Calculated properties

According to r²SCAN, Al4NiSc2Si2 (I4/mmm) has a cell parameter a of 3.992 Å, a c of 18.59 Å, a density ρ of 3.507 g/cm3, a mean nearest-neighbor separation of 2.524 Å and a shortest interatomic distance of 2.394 Å.

According to r²SCAN, PtPd2Au (R-3m) has a cell parameter a of 2.796 Å, a c of 27.66 Å, a density ρ of 16.09 g/cm3, a mean nearest-neighbor separation of 2.786 Å and a shortest interatomic distance of 2.783 Å.

At the HSE06 level, substitutional chlorine on the iodine site (5-fold site) in LaCs3I6 (P42/m) (1/24 substitution) shows a cell parameter a of 10.76 Å, a c of 8.914 Å, a mean nearest-neighbor distance dNN of the dopant site of 2.733 Å and an atomic volume change ΔΩ/Ω0 of -0.549 %.

At the HSE06 level, ZrSr6O8 (Fm-3m) shows a cell parameter a of 10.15 Å.

At the r²SCAN+rVV10 level, Sn7CdO8 (Pmm2) shows a cell parameter a of 3.765 Å, a b of 15.17 Å, a c of 4.697 Å, a density ρ of 6.629 g/cm3, a mean nearest-neighbor separation of 2.173 Å and an average interlayer spacing of 4.697 Å.

In experiments on YB6 (Pm-3m), a = 4.113 Å (cubic, CsCl type). According to r²SCAN, YB6 (Pm-3m) has a cell parameter a of 4.091 Å.

At the r²SCAN level, substitutional ruthenium on the zinc site in ZnSe (1/16 substitution) shows a cell parameter a of 5.668 Å, an average distance from the dopant site to its 4 nearest neighbors of 2.461 Å and an atomic volume change ΔΩ/Ω0 of 0.113 %.

At the r²SCAN level, Sn4AuNi (P21/c) shows a cell parameter a of 6.506 Å, a b of 6.497 Å, a c of 6.657 Å, a density ρ of 8.696 g/cm3, a mean nearest-neighbor separation of 2.556 Å and a cell angle beta (conventional cell) of 97.52 degrees.

At the r²SCAN level, Ge substituting for Ti in MoSi2-type Ti2Pd (I4/mmm) (1 in 18) shows a cell parameter a of 3.075 Å, a c of 10.04 Å, an average distance from the dopant site to its 14 nearest neighbors of 2.929 Å and an atomic volume change ΔΩ/Ω0 of -0.629 %.

According to r²SCAN, La4In2O (I4/mmm) has a cell parameter a of 4.928 Å, a c of 17.46 Å, a density ρ of 6.276 g/cm3, a mean nearest-neighbor separation of 2.866 Å and a shortest interatomic distance of 2.464 Å.

According to r²SCAN, Fe9ZrHf2 (R-3m) has a cell parameter a of 4.946 Å and a c of 23.87 Å.

According to r²SCAN, CoMn2Ba3O9 (R3m) has a cell parameter a of 5.645 Å and a c of 20.78 Å.

According to r²SCAN, ZrCo2Si2 (I4/mmm) has a cell parameter a of 3.718 Å, a c of 9.605 Å, a density ρ of 6.633 g/cm3, a mean nearest-neighbor separation of 2.356 Å and an average distance between Co and its 4 nearest neighbours of 2.225 Å.

At the r²SCAN+D3(BJ) level, Ti substituting for Nb (site 2 of 2) in NbS3-I (P-1) (1 in 8) shows a cell parameter a of 4.978 Å, a b of 6.723 Å, a c of 9.091 Å, an average distance from the dopant site to its 8 nearest neighbors of 2.539 Å and an atomic volume change ΔΩ/Ω0 of -0.888 %.

At the HSE06 level, substitutional indium on the silver site in AgNCO (R-3) (dopant: In, 8.33%) shows a cell parameter a of 16.33 Å, a c of 5.835 Å, an average distance from the dopant site to its 2 nearest neighbors of 2.669 Å and an atomic volume change ΔΩ/Ω0 of 5.406 %.

At the PBEsol level, substitutional gallium on the silicon site (next to 1 Ge and 3 Si) in SnSiGe2 (P3m1) (1/8 substitution) shows a cell parameter a of 4.071 Å, a c of 13.77 Å, an average distance from the dopant site to its 4 nearest neighbors of 2.450 Å and an atomic volume change ΔΩ/Ω0 of 0.338 %.

At the r²SCAN level, substitutional chlorine on the phosphorus site in Cu2CaP2 (I4/mmm) (1/18 substitution) shows a cell parameter a of 3.954 Å, a c of 10.23 Å, an average distance from the dopant site to its 5 nearest neighbors of 2.726 Å and an atomic volume change ΔΩ/Ω0 of 2.957 %.

At the HSE06+D3 level, AlInS2Se (Cmc21) shows a cell parameter a of 3.839 Å, a b of 19.88 Å, a c of 6.184 Å, a density ρ of 4.010 g/cm3, a mean nearest-neighbor separation of 2.331 Å and an average interlayer spacing of 9.939 Å.

At the r²SCAN level, substitutional germanium on the silicon site (site 2 of 2) in 4H-SiC (1/16 substitution) shows a cell parameter a of 3.087 Å, a c of 10.11 Å, an average distance from the dopant site to its 4 nearest neighbors of 1.952 Å and an atomic volume change ΔΩ/Ω0 of 0.909 %.

At the r²SCAN level, ZnCu2Au (Pmm2) shows a cell parameter a of 2.767 Å, a b of 3.554 Å and a c of 5.518 Å.

According to r²SCAN, SnTiPb2O6 (R3) has a cell parameter a of 5.306 Å and a c of 20.73 Å.

At the r²SCAN level, Al3Ag (Pmmn) shows a cell parameter a of 2.900 Å, a b of 3.988 Å, a c of 11.17 Å, a density ρ of 4.855 g/cm3, a mean nearest-neighbor separation of 2.762 Å and a shortest interatomic distance of 2.744 Å.

At the r²SCAN level, MgCoAs (Pnma) shows a cell parameter a of 6.420 Å, a b of 3.928 Å, a c of 6.868 Å, a density ρ of 6.064 g/cm3, a mean nearest-neighbor separation of 2.473 Å and a shortest interatomic distance of 2.346 Å.

According to HSE06, HfBa6O8 (Fm-3m) has a cell parameter a of 10.73 Å, a density ρ of 6.082 g/cm3, a mean nearest-neighbor separation of 2.426 Å and an average distance between Ba and its 6 nearest neighbours of 2.719 Å.

At the r²SCAN level, Pt substituting for Ag (site 2 of 8) in Ag8CuIn5 (P3m1) (12.5% Pt) shows a cell parameter a of 3.070 Å, a c of 33.13 Å, an average distance from the dopant site to its 12 nearest neighbors of 2.939 Å and an atomic volume change ΔΩ/Ω0 of -1.571 %.

According to r²SCAN, Pt3RuSr2Ge4 (P-4m2) has a cell parameter a of 4.306 Å and a c of 10.41 Å.

Experiment gives PtTe (P63/mmc) a = 4.14, c = 5.46 Å (NiAs type (B8)). According to r²SCAN, PtTe (P63/mmc) has a cell parameter a of 4.245 Å, a c of 5.612 Å, a density ρ of 12.24 g/cm3, a mean nearest-neighbor separation of 2.815 Å and an average distance between Te and its 6 nearest neighbours of 2.824 Å.

At the HSE06 level, Se substituting for Ga in spinel ZnGa2O4 (Fd-3m) (1 in 8) shows a cell parameter a of 8.421 Å, an average distance from the dopant site to its 6 nearest neighbors of 2.177 Å and an atomic volume change ΔΩ/Ω0 of 3.023 %.

At the r²SCAN level, TaMo3Ge4Si4 (Pm) shows a cell parameter a of 6.250 Å, a b of 3.387 Å and a c of 8.589 Å.

At the r²SCAN level, BiSnTi4N2 (P-6m2) shows a cell parameter a of 3.240 Å, a c of 13.18 Å, a density ρ of 7.581 g/cm3, a mean nearest-neighbor separation of 2.328 Å and a shortest interatomic distance of 2.110 Å.

According to HSE06, substitutional nitrogen on the oxygen site (2-fold site) in K2H6CoP2O8 (C2/m) (1/16 substitution) has a cell parameter a of 12.66 Å, a b of 5.341 Å, a c of 7.390 Å, an average distance from the dopant site to its 2 nearest neighbors of 1.023 Å and an atomic volume change ΔΩ/Ω0 of -0.777 %.

At the r²SCAN level, MnTlLi2Br6 (P-1) shows a cell parameter a of 6.583 Å, a b of 6.635 Å, a c of 8.460 Å, a density ρ of 4.172 g/cm3, a mean nearest-neighbor separation of 2.605 Å and a shortest interatomic distance of 2.478 Å.